TiAg2Al intermetallic, (110)-oriented film, roughly 8 Å in thickness, outermost Ti sites occupied by W by WC => work function 4.53 eV
Sc2HfGe2 (scandium hafnium germanide) (P4/mbm), (1 0 0) surface, 14.2 Å slab by AM05 => work function 3.04 eV
Ca2LaAlN (P2/m) by LDA => electronic DOS in a window of about ±0.4 eV centered on the Fermi energy 0.815 states/eV per atom
MgIr2O6 (magnesium iridium oxide) (P42/mnm), neutral iridium vacancy, 36-atom supercell, referenced to the pure elements by r2SCAN (remark: doubtful) => formation enthalpy 6.08 eV
ZrNbO4F (P2221), tantalum-for-zirconium substitution, 1 of 4 replaced by r2SCAN => computed largest energy gap near the Fermi level 3.485 eV, computed gap between the highest occupied and lowest unoccupied levels 0.000 eV
LaYBi intermetallic (P4/nmm), (1 0 0) surface, 6.9 Å slab by HSE06 => computed VBM–CBM gap 0.00 eV
BiNbO4 (I41/a), neutral Nb-on-Bi antisite, 24-atom cell by r2SCAN => net spin magnetic moment per cell 2 Bohr magnetons, highest spin magnetic moment among all atomic sites 1.236 Bohr magnetons
Y2IrSi2 (C2/m), Ag substituting for Ir, 1 in 6 by r2SCAN+rVV10 => electronic DOS in a window of about ±0.4 eV centered on the Fermi energy 0.558 states/eV per atom